Calculated properties

formula  system  method  remark  result
free-standing ZrO₂ slab (parent phase: monoclinic P21/c, orientation: (-111), cation layers: 6)  clean film with 1 Ca on the Zr sublattice and 1 O vacancy per cell (A = 44 Å²), Ca in the cation layer nearest the vacuum  PBEsol on r2SCAN+rVV10 geometries  not checked against measurements  solution energy per Ca, taking up rock-salt CaO and giving off monoclinic ZrO₂ -0.585 eV per Ca; doping-induced change in the vacuum level difference (dopant-side surface minus opposite surface) -0.81 eV
a free-standing (100) film of 6 cation layers cut from polar orthorhombic (Pca21) HfO2  polar axis c, 1×2 cell, bare, doped with 1 Ca for Hf and 1 O vacancy per 51 Å² cell, dopants in the middle layers  r2SCAN on r2SCAN+rVV10 geometries  not checked against measurements; the doped film is only metastable; includes a rearrangement of a face  solution energy per Ca, taking up rock-salt CaO and giving off monoclinic HfO₂ 1.294 eV per Ca; abs. change in face-to-face E_vac offset (doped vs. undoped) 0.53 eV